Simulation summary

Calculations on the reaction O-H* + SiH3Me → O-SiH2Me* + H2 (first ligand exchange) on (101) surface of α-cristobalite SiO2 with 4.9 Q³ silanols per nm² (1.63 nm² supercell) with transition-state theory on HSE06-D3(BJ)//r2SCAN+rVV10 with a ωB97M-V cluster correction (remark: r2SCAN+rVV10 missed its lab check on barriers) yield a base-10 logarithm of the forward reaction rate constant (s⁻¹) from the adsorbed complex at 300 °C of -3.5 and a base-10 logarithm of the forward reaction rate constant (s⁻¹) from the adsorbed complex at 400 °C of -1.3.